Compound & Symmetry & Functional & Density of states within about 0.2 eV of the Fermi level [states/eV per atom] \\
\hline
HfZrSi & P4/nmm, tetragonal & AM05 & 0.554 \\